Relaxed structures from a DFT study of these cases:
- an O vacancy with added H near the interface of monoclinic HfO2(001) on amorphous SiO2
- an O vacancy near the interface of monoclinic HfO2(001) on amorphous SiO2

They can include metastable forms and reference structures, such as a clean host or a free molecule. Learned potentials proposed many of the starting structures, and made any amorphous part.

A periodic cell (Hf50O177Si39), relaxed in r2SCAN:
266
Lattice="11.4649 0 0 0.1224 11.5557 0 0 0 26.6217" pbc="T T T"
O 10.484 1.839 0.102
O 0.52 4.089 0.053
O 2.874 8.654 0.111
O 7.925 8.838 0.119
O 3.443 11.33 0.098
O 1.168 6.739 0.218
O 6.135 4.177 0.309
O 2.771 2.304 0.517
O 9.623 5.307 0.526
O 0.576 9.315 0.524
O 7.444 0.25 0.634
Hf 5.669 11.406 0.688
O 5.443 7.016 0.773
Hf 3.532 6.785 0.96
Hf 9.982 9.022 0.984
Hf 0.769 2.24 1.221
Hf 7.743 4.498 1.248
Hf 9.114 0.795 1.408
Hf 4.712 3.2 1.397
Hf 0.114 5.59 1.586
Hf 2.393 10.107 1.565
Hf 6.807 7.998 1.691
O 1.179 0.323 1.784
O 8.287 2.689 1.808
O 3.588 4.901 1.755
O 5.831 9.736 1.898
O 10.615 7.362 2.013
O 5.457 1.45 2.376
O 10.115 10.696 2.41
O 0.893 3.78 2.542
O 7.73 6.172 2.47
O 3.272 8.357 2.586
O 10.796 1.754 2.733
O 8.598 8.677 2.739
O 6.276 4.028 2.826
O 1.653 6.28 2.829
O 3.837 10.968 2.8
O 3.525 2.856 3.242
O 10.307 5.124 3.233
O 8.131 0.566 3.3
O 1.221 9.74 3.276
O 5.877 7.59 3.515
Hf 0.186 0.007 3.658
Hf 7.117 2.296 3.692
Hf 2.6 4.627 3.702
Hf 9.477 6.976 3.724
Hf 4.815 9.352 3.767
Hf 3.955 1.057 4.042
Hf 10.838 3.357 4.149
Hf 1.75 7.941 4.141
Hf 8.645 10.308 4.113
Hf 6.301 5.693 4.181
O 1.917 0.773 4.423
O 8.829 3.056 4.495
O 4.301 5.411 4.473
O 6.634 10.037 4.468
O 11.206 7.561 4.587
O 5.846 1.313 5.05
O 1.287 3.64 5.091
O 8.2 5.935 5.12
O 10.527 10.553 5.069
O 3.627 8.247 5.181
O 11.117 1.468 5.319
O 6.567 3.774 5.383
O 2.043 6.087 5.415
O 8.931 8.395 5.398
O 4.353 10.721 5.377
O 3.572 2.037 5.915
O 1.34 9.004 5.922
O 10.474 4.387 5.959
O 8.253 11.288 5.952
O 5.942 6.58 6.079
Hf 1.564 1.734 6.279
Hf 8.451 4.058 6.336
Hf 6.258 10.949 6.319
Hf 3.91 6.361 6.382
Hf 10.829 8.638 6.366
Hf 9.877 0.422 6.722
Hf 5.295 2.728 6.726
Hf 0.747 5.078 6.776
Hf 7.68 7.366 6.812
Hf 3.082 9.651 6.773
O 8.927 2.228 7.112
O 4.316 4.501 7.107
O 6.68 9.126 7.122
O 2.156 11.468 7.104
O 11.315 6.884 7.255
O 6.178 1.028 7.681
O 1.618 3.363 7.685
O 10.87 10.287 7.692
O 8.556 5.657 7.766
O 3.99 7.954 7.793
O 0.072 1.298 7.887
O 6.987 3.623 7.967
O 2.428 5.925 8.03
O 4.753 10.501 7.983
O 9.343 8.211 8.076
O 1.953 9.275 8.509
O 8.83 0.101 8.565
O 4.238 2.391 8.587
O 11.126 4.738 8.604
O 6.671 7.065 8.709
Hf 7.855 1.872 8.899
Hf 3.3 4.21 8.937
Hf 1.039 11.11 8.894
Hf 5.644 8.818 9.003
Hf 10.234 6.542 9.086
Hf 4.677 0.54 9.344
Hf 0.068 2.888 9.303
Hf 7.112 5.208 9.391
Hf 9.397 9.862 9.447
Hf 2.487 7.558 9.455
O 5.093 4.93 9.741
O 7.386 9.575 9.738
O 2.68 0.109 9.799
O 9.557 2.514 9.811
O 0.535 7.056 9.98
O 1.947 3.174 10.242
O 6.567 0.835 10.277
O 11.313 10.082 10.302
O 0.336 1.043 10.406
O 8.972 5.38 10.381
O 4.404 7.736 10.418
O 7.26 3.32 10.523
O 2.843 5.559 10.618
O 5.1 10.19 10.621
O 9.684 7.934 10.79
O 4.275 1.498 11.147
O 2.134 8.854 11.104
O 11.206 3.833 11.238
O 9.019 10.873 11.234
Hf 2.208 1.384 11.367
Hf 9.163 3.66 11.546
Hf 4.762 5.877 11.549
O 6.751 6.121 11.462
Hf 7.057 10.468 11.605
Hf 6.089 2.183 11.83
Hf 0.15 8.226 11.785
Hf 1.471 4.623 11.979
Hf 10.957 11.448 12.017
Hf 3.795 9.264 12.103
O 5.053 3.942 12.393
Hf 8.39 7.064 12.387
O 7.357 8.751 12.428
O 1.56 6.796 12.597
O 1.234 0.366 12.683
O 2.52 2.975 12.745
O 7.133 0.585 12.902
O 9.709 1.434 12.934
O 11.077 9.729 12.882
O 7.705 2.948 12.982
O 4.173 7.438 12.963
O 9.299 4.945 13.071
O 4.95 10.753 13.117
O 10.502 7.03 13.169
O 3.294 5.21 13.309
Si 3.909 3.423 13.504
Si 8.254 1.559 13.64
O 4.822 1.883 13.577
O 0.434 4.736 13.635
Si 2.808 6.75 13.638
O 2.498 9.332 13.682
Si 10.554 5.546 13.93
Si 4.701 0.36 14.244
O 8.066 6.92 14.353
O 3.26 0.362 14.947
O 3.769 3.538 15.084
O 2.476 7.261 15.13
O 8.046 1.559 15.248
Si 2.018 8.862 15.15
O 10.502 11.255 15.24
O 5.804 0.279 15.424
O 10.375 5.355 15.526
O 0.435 8.947 15.472
O 9.223 8.956 15.5
Si 11.298 1.049 15.586
Si 8.281 7.65 15.763
Si 10.561 9.758 15.905
Si 6.72 1.369 16.201
O 1.095 0.306 16.343
O 2.789 9.726 16.292
Si 2.739 11.345 16.311
O 5.953 2.796 16.382
O 6.836 8.011 16.37
Si 4.562 3.634 16.468
O 4.761 5.217 16.713
O 8.941 6.792 16.997
Si 10.214 5.807 17.066
O 0.081 6.612 17.53
O 10.536 9.962 17.513
O 3.413 0.376 17.589
O 3.555 3.048 17.574
O 4.586 7.741 17.583
O 7.086 0.805 17.666
Si 6.087 8.354 17.745
Si 4.176 6.195 17.869
O 6.248 9.94 17.893
O 2.591 6.054 18.057
O 10.017 4.623 18.192
Si 3.146 1.749 18.42
Si 1.163 6.385 18.712
Si 7.045 11.094 18.685
O 1.584 1.832 18.784
Si 10.171 10.521 18.974
O 6.652 7.693 19.134
O 8.557 10.691 19.145
O 10.835 0.363 19.226
O 4.939 5.695 19.208
O 0.653 5.157 19.643
O 1.271 7.711 19.61
O 4.104 1.743 19.7
Si 10.71 4.35 19.664
Si 0.401 1.459 19.821
O 6.073 11.383 19.946
O 10.988 2.799 20.004
Si 6.124 6.438 20.009
O 10.751 9.452 20.049
O 7.361 5.451 20.292
Si 0.737 8.905 20.527
O 1.872 10.075 20.463
Si 4.889 0.773 20.715
O 9.791 4.877 20.895
O 1.142 0.936 21.188
O 5.452 6.822 21.449
Si 8.322 5.033 21.524
O 3.818 11.55 21.535
O 5.866 1.693 21.598
Si 2.217 11.213 21.578
O 5.218 4.189 21.977
O 7.755 3.62 22.148
O 0.593 8.445 22.078
Si 6.261 3.019 22.4
Si 5.028 5.702 22.541
O 8.291 6.219 22.658
O 1.741 10.597 23.027
O 3.541 5.832 23.101
Si 0.767 9.325 23.421
O 6.001 5.836 23.828
O 6.084 2.535 23.947
Si 7.391 6.614 23.968
O 10.793 9.809 23.958
O 10.127 0.696 24.329
O 7.102 8.173 24.252
O 11.234 2.988 24.414
O 1.704 4.692 24.365
O 8.285 10.403 24.503
O 3.543 1.444 24.596
Si 3.214 5.192 24.563
O 1.347 8.402 24.613
O 10.705 5.508 24.758
Si 9.814 10.758 24.806
Si 4.814 2.454 24.922
O 4.128 3.906 24.957
Si 0.326 4.364 25.064
Si 11.088 1.613 25.203
O 8.14 6.028 25.285
Si 7.268 9.413 25.299
O 1.125 1.072 25.667
O 3.443 6.247 25.709
O 5.937 10.204 25.719
Si 9.674 6.22 25.773
Si 2.759 1.101 25.979
O 10.129 7.73 26.01
Si 1.376 8.222 26.209
O 5.214 1.839 26.39
O 9.97 10.766 26.427

A periodic cell (HHf50O177Si39, charge +3), relaxed in r2SCAN:
267
Lattice="11.4649 0 0 0.1224 11.5557 0 0 0 26.6217" pbc="T T T"
O 0.548 4.037 0.05
O 10.493 1.8 0.105
O 2.896 8.596 0.105
O 7.946 8.802 0.119
O 3.446 11.271 0.105
O 1.185 6.696 0.205
O 6.134 4.107 0.299
O 2.793 2.242 0.527
O 0.604 9.27 0.518
O 7.457 0.204 0.642
O 9.662 5.254 0.55
Hf 5.685 11.352 0.648
O 5.474 6.941 0.787
Hf 3.556 6.728 0.933
Hf 10.008 8.975 0.962
Hf 0.788 2.191 1.206
Hf 7.753 4.455 1.213
Hf 9.136 0.745 1.388
Hf 4.715 3.14 1.365
Hf 2.409 10.051 1.55
Hf 0.142 5.544 1.564
Hf 6.832 7.959 1.666
O 1.19 0.265 1.797
O 8.3 2.649 1.81
O 3.593 4.845 1.761
O 5.835 9.681 1.892
O 10.649 7.321 2.023
O 5.475 1.415 2.381
O 10.14 10.652 2.423
O 0.917 3.733 2.545
O 7.762 6.123 2.465
O 3.29 8.311 2.59
O 10.819 1.712 2.745
O 8.619 8.633 2.732
O 6.3 3.994 2.816
O 1.671 6.241 2.836
O 3.847 10.923 2.809
O 8.154 0.519 3.3
O 3.539 2.802 3.258
O 10.342 5.077 3.251
O 1.25 9.687 3.312
O 5.911 7.544 3.518
Hf 7.137 2.247 3.65
Hf 0.331 11.506 3.644
Hf 2.616 4.57 3.673
Hf 9.503 6.924 3.69
Hf 4.833 9.297 3.737
Hf 3.972 1.005 4.023
Hf 10.858 3.306 4.131
Hf 6.332 5.646 4.138
Hf 1.772 7.881 4.13
Hf 8.675 10.26 4.085
O 1.936 0.733 4.439
O 8.852 3.001 4.511
O 4.327 5.359 4.465
O 6.656 10.005 4.459
O 11.228 7.511 4.604
O 5.864 1.255 5.051
O 1.3 3.566 5.117
O 8.221 5.875 5.125
O 10.555 10.483 5.083
O 3.646 8.184 5.181
O 11.137 1.412 5.348
O 6.585 3.722 5.381
O 2.054 6.006 5.415
O 8.937 8.334 5.389
O 4.358 10.646 5.383
O 3.598 1.96 5.96
O 10.491 4.339 5.984
O 1.38 8.883 6.02
O 8.285 11.246 5.953
O 5.968 6.522 6.074
Hf 1.589 1.671 6.269
Hf 8.473 4.014 6.313
Hf 3.947 6.3 6.32
Hf 10.846 8.578 6.339
Hf 6.284 10.926 6.27
Hf 9.905 0.375 6.7
Hf 5.336 2.684 6.692
Hf 0.761 5.005 6.751
Hf 7.707 7.299 6.763
Hf 3.126 9.594 6.759
O 8.971 2.2 7.146
O 4.337 4.451 7.127
O 6.686 9.068 7.103
O 2.11 11.353 7.081
O 11.338 6.815 7.292
O 6.218 0.998 7.68
O 1.647 3.312 7.73
O 10.891 10.233 7.697
O 8.581 5.628 7.787
O 4.004 7.881 7.786
O 0.098 1.25 7.964
O 7.01 3.597 7.985
O 2.443 5.863 7.996
O 9.352 8.161 8.047
O 4.773 10.481 7.958
O 8.846 0.065 8.545
O 4.326 2.38 8.613
O 11.191 4.686 8.694
O 6.652 7.007 8.727
O 2.087 9.245 8.753
Hf 7.901 1.842 8.884
Hf 3.312 4.101 8.907
Hf 5.678 8.773 8.901
Hf 1.076 11.047 8.883
Hf 10.235 6.482 9.067
Hf 4.702 0.53 9.287
Hf 2.464 7.347 9.347
Hf 9.383 9.81 9.336
Hf 0.121 2.825 9.356
Hf 7.108 5.161 9.395
O 2.697 0.243 9.679
O 7.387 9.578 9.686
O 5.058 4.894 9.832
O 9.613 2.41 9.904
O 0.535 7.169 10.038
O 6.564 0.823 10.28
O 2.036 2.986 10.315
O 11.283 10.023 10.28
O 8.959 5.34 10.385
O 0.43 0.915 10.541
O 7.298 3.279 10.535
O 4.234 7.729 10.485
O 5.14 10.153 10.528
O 2.723 5.474 10.556
O 9.594 7.919 10.748
O 8.972 10.946 11.139
O 4.29 1.422 11.2
O 11.268 3.711 11.327
Hf 2.279 1.17 11.487
O 6.684 6.071 11.535
Hf 9.199 3.641 11.6
Hf 4.706 5.843 11.599
Hf 7.065 10.502 11.557
Hf 11.377 8.364 11.738
Hf 6.114 2.198 11.798
Hf 10.575 0.062 11.873
Hf 1.598 4.423 11.947
Hf 4.069 9.289 11.983
O 2.623 10.685 12.1
O 2.021 8.035 12.29
O 7.328 8.749 12.321
Hf 8.303 7.058 12.384
O 4.902 3.85 12.476
O 10.938 9.942 12.78
O 7.176 0.682 12.89
O 9.612 1.659 12.866
O 2.523 2.824 12.896
H 2.107 10.428 12.925
O 7.596 3.095 13.043
O 9.432 5.026 13.037
O 3.089 5.621 13.047
O 5.339 10.568 13.057
O 0.735 0.741 13.175
O 10.44 7.276 13.204
O 4.359 7.687 13.175
O 0.604 5.357 13.335
Si 2.81 7.16 13.475
Si 3.983 3.057 13.595
O 4.813 1.624 13.679
Si 8.203 1.724 13.691
Si 10.615 5.763 13.882
Si 5.022 0.067 14.294
O 8.058 6.968 14.336
O 1.512 10.055 14.301
Si 0.735 11.508 14.593
O 2.217 7.569 14.917
O 3.843 3.661 15.03
O 3.796 11.163 15
O 10.693 11.197 15.108
O 8.125 1.688 15.298
O 6.124 0.171 15.434
O 10.565 5.422 15.453
Si 1.54 8.927 15.509
O 8.905 9.194 15.486
O 1.468 0.568 15.826
Si 8.229 7.717 15.754
O 11.46 8.77 15.891
Si 10.261 9.881 16.011
Si 6.827 1.371 16.282
Si 2.868 11.224 16.333
O 5.893 2.701 16.379
O 6.791 7.847 16.435
Si 4.556 3.632 16.495
O 2.408 9.687 16.653
O 4.807 5.188 16.791
O 9.126 6.939 16.869
Si 10.35 5.9 17.014
O 3.493 0.382 17.544
O 3.462 3.014 17.492
O 0.231 6.645 17.5
O 10.139 10.364 17.518
O 7.157 0.81 17.746
O 4.593 7.746 17.656
Si 6.11 8.331 17.81
Si 4.229 6.185 17.948
O 6.363 9.915 17.856
O 10.081 4.741 18.145
O 2.649 6.024 18.097
Si 3.098 1.729 18.396
O 1.53 1.643 18.712
Si 1.241 6.436 18.75
Si 7.01 11.092 18.762
Si 10.036 10.62 19.109
O 6.678 7.711 19.205
O 4.99 5.693 19.277
O 8.445 10.732 19.432
O 10.726 0.407 19.454
Si 10.74 4.43 19.642
O 1.375 7.798 19.584
O 4.027 1.792 19.69
O 0.664 5.262 19.691
Si 0.384 1.489 19.86
O 11.062 2.883 19.912
O 10.749 9.403 19.907
O 5.881 11.351 19.876
Si 6.168 6.447 20.084
O 7.401 5.455 20.331
Si 0.741 8.962 20.486
O 1.801 10.198 20.459
Si 4.814 0.808 20.705
O 9.812 4.878 20.888
O 1.147 1.054 21.242
O 5.884 1.691 21.513
O 5.499 6.821 21.52
O 3.647 0.064 21.577
Si 8.356 4.996 21.552
Si 2.17 11.291 21.614
O 5.256 4.172 21.973
O 0.576 8.49 22.032
O 7.788 3.57 22.141
Si 6.285 2.983 22.371
Si 5.056 5.669 22.57
O 8.326 6.143 22.725
O 1.697 10.629 23.043
O 3.56 5.782 23.104
Si 0.761 9.32 23.407
O 6.077 2.456 23.904
O 6.011 5.769 23.877
Si 7.404 6.539 24.011
O 10.782 9.752 23.978
O 10.134 0.652 24.332
O 7.132 8.105 24.271
O 11.251 2.938 24.41
O 1.711 4.655 24.357
O 8.282 10.373 24.511
O 3.542 1.371 24.589
Si 3.229 5.125 24.551
O 1.364 8.383 24.589
O 10.706 5.45 24.765
Si 9.812 10.72 24.805
Si 4.819 2.382 24.89
O 4.127 3.83 24.957
Si 0.34 4.314 25.055
Si 11.096 1.569 25.199
Si 7.283 9.359 25.288
O 8.135 5.965 25.357
O 1.129 1.035 25.698
O 3.468 6.171 25.709
O 5.944 10.137 25.717
Si 9.688 6.16 25.787
Si 2.769 1.042 25.975
O 10.145 7.671 26.024
Si 1.398 8.179 26.182
O 5.224 1.769 26.368
O 9.977 10.73 26.436

A periodic cell (HHf50O177Si39, charge +3), relaxed in r2SCAN:
267
Lattice="11.4649 0 0 0.1224 11.5557 0 0 0 26.6217" pbc="T T T"
O 10.495 1.806 0.108
O 0.555 4.041 0.052
O 2.899 8.601 0.108
O 7.951 8.807 0.123
O 3.449 11.275 0.109
O 1.191 6.698 0.211
O 6.136 4.111 0.299
O 2.797 2.246 0.533
O 0.607 9.272 0.526
O 7.461 0.21 0.641
O 9.668 5.255 0.556
Hf 5.69 11.357 0.649
O 5.479 6.946 0.789
Hf 3.56 6.732 0.934
Hf 10.011 8.978 0.969
Hf 0.79 2.193 1.21
Hf 7.755 4.459 1.214
Hf 9.138 0.748 1.393
Hf 4.718 3.144 1.368
Hf 0.146 5.546 1.569
Hf 2.413 10.055 1.555
Hf 6.835 7.964 1.669
O 1.192 0.268 1.802
O 8.304 2.654 1.811
O 3.595 4.849 1.762
O 5.838 9.687 1.894
O 10.654 7.324 2.028
O 5.478 1.418 2.38
O 10.146 10.656 2.434
O 0.921 3.736 2.548
O 7.765 6.129 2.465
O 3.292 8.316 2.593
O 10.821 1.716 2.747
O 8.623 8.638 2.736
O 6.304 3.998 2.817
O 1.673 6.245 2.84
O 3.85 10.929 2.813
O 8.155 0.522 3.3
O 3.55 2.81 3.268
O 10.345 5.08 3.254
O 1.257 9.694 3.323
O 5.915 7.551 3.519
Hf 7.14 2.251 3.651
Hf 2.62 4.576 3.677
Hf 9.506 6.928 3.695
Hf 4.837 9.302 3.739
Hf 0.335 11.512 3.651
Hf 3.976 1.01 4.027
Hf 10.862 3.309 4.135
Hf 6.336 5.652 4.139
Hf 1.773 7.884 4.135
Hf 8.681 10.266 4.093
O 1.939 0.749 4.436
O 8.855 3.003 4.515
O 4.33 5.37 4.463
O 6.661 10.009 4.463
O 11.227 7.519 4.609
O 5.867 1.264 5.05
O 1.305 3.57 5.119
O 8.223 5.883 5.126
O 10.565 10.484 5.105
O 3.648 8.192 5.182
O 11.138 1.417 5.35
O 6.591 3.733 5.381
O 2.057 6.01 5.416
O 8.939 8.344 5.393
O 4.363 10.652 5.384
O 8.291 11.262 5.949
O 3.602 1.95 5.979
O 10.495 4.347 5.982
O 1.383 8.869 6.032
O 5.969 6.536 6.072
Hf 1.59 1.674 6.275
Hf 8.479 4.021 6.313
Hf 3.949 6.306 6.321
Hf 10.848 8.585 6.348
Hf 6.29 10.935 6.271
Hf 9.914 0.377 6.713
Hf 5.34 2.699 6.694
Hf 0.766 5.008 6.752
Hf 7.702 7.317 6.765
Hf 3.129 9.6 6.757
O 4.337 4.461 7.12
O 6.693 9.087 7.118
O 2.076 11.334 7.056
O 8.989 2.209 7.159
O 11.333 6.816 7.29
O 6.227 1.005 7.676
O 1.651 3.318 7.727
O 10.902 10.229 7.745
O 8.579 5.644 7.782
O 4.005 7.888 7.791
O 0.099 1.253 7.967
O 7.022 3.606 7.982
O 2.445 5.868 7.998
O 9.351 8.177 8.05
O 4.771 10.489 7.958
O 8.833 0.054 8.534
O 4.382 2.424 8.626
O 11.179 4.685 8.688
O 6.648 7.021 8.723
O 2.092 9.259 8.767
Hf 7.909 1.846 8.889
Hf 3.317 4.111 8.92
Hf 5.672 8.787 8.917
Hf 1.097 11.054 8.889
Hf 10.217 6.48 9.046
Hf 4.715 0.551 9.274
Hf 2.485 7.355 9.347
Hf 0.143 2.833 9.355
Hf 7.087 5.172 9.387
Hf 9.391 9.819 9.361
O 2.691 0.371 9.557
O 7.408 9.549 9.717
O 5.053 4.933 9.839
O 9.62 2.368 9.947
O 0.53 7.18 10.027
O 6.581 0.839 10.276
O 2.039 3.015 10.298
O 8.939 5.345 10.374
O 11.303 10.039 10.398
O 0.425 0.933 10.538
O 7.298 3.297 10.528
O 4.219 7.759 10.486
O 5.16 10.167 10.528
O 2.722 5.495 10.563
O 9.621 7.886 10.732
O 8.968 11.034 11.104
O 4.309 1.419 11.186
O 11.264 3.721 11.317
Hf 2.314 1.075 11.488
Hf 9.196 3.668 11.584
Hf 4.684 5.892 11.615
O 6.671 6.131 11.55
Hf 7.066 10.515 11.562
Hf 11.421 8.328 11.682
Hf 10.546 0.184 11.849
Hf 6.111 2.214 11.789
Hf 1.617 4.392 11.942
O 2.632 10.709 11.896
Hf 3.994 9.382 11.991
O 1.948 7.953 12.286
Hf 8.317 7.054 12.382
O 7.516 8.833 12.396
O 4.883 3.849 12.461
O 10.616 9.901 12.806
O 7.189 0.709 12.894
O 9.612 1.705 12.89
O 2.513 2.769 12.892
O 7.593 3.132 13.04
O 9.445 5.068 13.008
O 5.369 10.578 13.041
O 3.091 5.596 13.055
O 0.669 0.633 13.161
O 10.492 7.301 13.213
O 4.295 7.707 13.166
O 0.611 5.323 13.333
Si 2.777 7.136 13.482
Si 3.971 3.044 13.581
H 10.042 9.695 13.558
O 4.825 1.623 13.675
Si 8.188 1.766 13.702
Si 10.639 5.769 13.874
Si 5.041 0.067 14.283
O 8.078 6.931 14.339
O 1.454 9.91 14.29
Si 0.769 11.379 14.566
O 2.183 7.486 14.942
O 3.828 3.643 15.018
O 3.821 11.125 14.968
O 10.72 11.11 15.134
O 8.116 1.717 15.308
O 6.135 0.172 15.433
O 10.557 5.406 15.44
O 9.006 9.136 15.423
Si 1.557 8.865 15.543
Si 8.267 7.688 15.745
O 1.492 0.484 15.782
O 11.508 8.749 16.069
Si 10.298 9.841 16.099
Si 6.82 1.376 16.291
Si 2.905 11.177 16.308
O 5.872 2.695 16.386
O 6.841 7.878 16.431
Si 4.53 3.621 16.486
O 2.487 9.633 16.635
O 4.786 5.176 16.779
O 9.153 6.925 16.878
Si 10.366 5.865 17.009
O 3.503 0.372 17.515
O 3.432 3.004 17.48
O 0.269 6.57 17.481
O 4.634 7.734 17.645
O 10.02 10.347 17.567
O 7.153 0.816 17.755
Si 6.142 8.333 17.809
Si 4.255 6.18 17.949
O 6.38 9.919 17.865
O 10.079 4.721 18.151
O 2.68 6.037 18.151
Si 3.08 1.707 18.373
O 1.512 1.598 18.687
Si 1.247 6.416 18.761
Si 6.993 11.105 18.779
O 6.711 7.712 19.204
Si 9.989 10.621 19.162
O 5.041 5.679 19.259
O 10.708 0.398 19.456
O 8.407 10.764 19.504
Si 10.745 4.415 19.648
O 1.32 7.794 19.576
O 3.99 1.784 19.681
O 0.671 5.243 19.703
Si 0.379 1.471 19.85
O 11.065 2.868 19.905
O 10.711 9.405 19.947
O 5.839 11.353 19.869
Si 6.196 6.447 20.081
O 7.429 5.461 20.339
Si 0.712 8.953 20.499
O 1.779 10.183 20.464
Si 4.785 0.814 20.702
O 9.826 4.857 20.902
O 1.137 1.045 21.235
O 5.859 1.7 21.499
O 5.508 6.824 21.508
O 3.629 0.061 21.58
Si 8.37 4.986 21.564
Si 2.155 11.281 21.614
O 5.258 4.181 21.97
O 0.566 8.476 22.045
O 7.785 3.562 22.139
Si 6.278 2.983 22.364
Si 5.063 5.678 22.565
O 8.342 6.131 22.738
O 1.684 10.624 23.046
O 3.567 5.794 23.102
Si 0.753 9.313 23.416
O 6.072 2.45 23.896
O 6.017 5.779 23.873
Si 7.413 6.54 24.017
O 10.776 9.748 23.988
O 10.142 0.653 24.336
O 7.147 8.108 24.273
O 11.257 2.942 24.413
O 1.716 4.662 24.357
Si 3.234 5.133 24.548
O 8.282 10.383 24.519
O 3.539 1.377 24.592
O 1.363 8.382 24.596
O 10.71 5.454 24.77
Si 9.814 10.725 24.814
Si 4.819 2.385 24.888
O 4.133 3.837 24.949
Si 0.346 4.319 25.058
Si 11.1 1.574 25.204
Si 7.288 9.362 25.292
O 8.138 5.965 25.366
O 1.132 1.039 25.705
O 3.474 6.176 25.709
O 5.946 10.136 25.72
Si 9.692 6.161 25.794
Si 2.772 1.046 25.98
O 10.148 7.672 26.032
Si 1.401 8.182 26.19
O 5.225 1.774 26.367
O 9.98 10.734 26.444
